Calculated properties

formula & space group & method & remark & energy of mixing from RuP and FeP in the Immm structure [meV/atom] \\
\hline
FeRu3P4 & C2 & PET-OMat-S (machine-learned potential) & doubtful: the cell and its end members may not have kept one structure & 21.40 \\